Calculated properties

Formula  Case  Method  Remark  Segregation energy from the same sort of site in bulk TiSi2 (negative if bound) at the most stable site [eV]
Cl in place of Ti at the (011) twin boundary in C54-phase TiSi2  areal solute density 0.88 atoms/nm², lattice parameters ordered a < b < c  r²SCAN  not checked against measurements  -1.19